When a N substitutional on O paired with a Ge substitutional on Si in α-quartz SiO2 (space group P3221) (charge 0, spin 1/2, about C1 symmetry, nucleus: O with 2 Si at 1.61 Å, 3.13 Å from the atom with the most spin) is calculated with PBEsol on HSE06 geometries, the ¹⁷O isotropic hyperfine coupling constant is -1.42 MHz, the ¹⁷O anisotropic hfi parameter (A∥ − a)/2 is -1.01 MHz, the CQ(¹⁷O) is -5.22 MHz and the site spin magnetisation (Voronoi-cell integration) is 0.005 electrons.